Simulation summary

Calculations on orthorhombic AgCo2SeCl3 in P2221, no. 17 with r2SCAN yield a volume of 26 A^3/atom.

With r2SCAN+D4, we obtain for monoclinic (SBrF2)(AsF6) in P21, no. 4 a ΔHf of -1.9 eV/atom.

With r2SCAN, we obtain for monoclinic Co2F7 (cobalt fluoride) in Cm, no. 8 a maximum local magnetic moment of 3.18 Bohr magnetons, a Js of 0.10 T and an energy of the lowest non-ferromagnetic order relative to the ferromagnetic state of -10 meV per magnetic atom.

Calculations on orthorhombic Zr3FeB5 (zirconium iron boride) in Amm2, no. 38 with PBE yield a volume of 11 A^3/atom.